Calculated properties

Formula  Space group  Case  Theory  Remark  Result
tetragonal Cu2BeSiS4  I-42m, #121  neutral S vacancy defect, S-rich conditions  DFT-r2SCAN  -  formation energy before relaxation 4.08 eV; net magnetic moment change Δμ 0.0 Bohr magnetons
rhombohedral RhTe6Br3  R-3c, #167  (11-20)-oriented surface, terminated by Br over Te2Br2  r2SCAN+rVV10  -  scalar surface stress ½ Tr f (positive if tensile) 0.0 N/m
orthorhombic KPrF4  Pnma, #62  (1 0 1)-oriented surface, terminated by F over half a plane of F, K, half a plane of F and Pr, from the bulk band edges  DFT-HSE06  4f levels left out  electron affinity (EA) -0.06 eV
MgCdSe2  P-4m2  N on Se's site  r2SCAN+rVV10 with HSE06 band edges  -  N_unpaired (q = +2) 1; N_unpaired (q = +1) 0.00; N_unpaired (q = 0) 1; N_unpaired (q = -1) 0.00
triclinic LiPbP3O9  P-1, #2  neutral P vacancy defect, Wyckoff position 2i (0.27, 0.84, 0.44), P-rich limit  DFT-r2SCAN  -  formation energy before relaxation 15.72 eV; net magnetic moment change Δμ 1 Bohr magnetons
monoclinic SrSnV2O8  C2/c, #15  vanadium vacancy defect  DD-RSH-CAM  -  (+2/+1) double donor level above the valence band 2.37 eV; (+2/+1) double donor level below the conduction band 4.52 eV; (+1/-1) transition level above the valence band 4.23 eV; (+1/-1) transition level below the conduction band 2.66 eV; (-1/-2) double acceptor level above the valence band 4.72 eV; (-1/-2) double acceptor level below the conduction band 2.17 eV
GaSb0.889As0.111  F-43m  random alloy  DFT-HSE06  -  computed Eg^SOC 0.62 eV; computed band gap bowing parameter 1.18 eV
wurtzite indium phosphide  -  Eu atom occupying an In lattice site  r2SCAN+rVV10 with HSE06 band edges  -  ZPL position for hole capture by a center of charge -1 0.75 eV; lattice relaxation energy for hole capture by the -1 charge state 0.10 eV; peak emission energy Eem for hole capture at charge -1 (if radiative) 0.65 eV; 300 K emission peak width (FWHM) for capture of a VBM hole by the -1 charge state 0.17 eV
Ca  Im-3m  Ca migration by the vacancy mechanism, path: the easiest  r2SCAN on a learned potential's paths  -  diffusion barrier 0.16 eV
monoclinic YIrO4  P21/c, #14  (0 0 1)-oriented surface, terminated by O over Y  DFT-r2SCAN  -  scalar surface stress ½ Tr f (positive if tensile) 0.9 N/m
trigonal TlMnAs3S6  P31c, #159  (10-10)-oriented surface, terminated by half a plane of S over S, As, Tl, As, S, 2 S, As, S, 2 Mn, S, As, 2 S, S, As, Tl, As, S, 2 S and S  DFT-r2SCAN  -  surface relaxation Δz of the outer S atoms (relative to the slab center, outward positive) 0.07 Å
rhombohedral K4Er3ScO8  R-3m, #166  K vacancy defect, Wyckoff position 3a (0, 0, 0)  DD-RSH-CAM  further charges may be stable; 4f levels left out  (0/-1) acceptor level above the valence band 1.79 eV; (0/-1) acceptor level below the conduction band 5.52 eV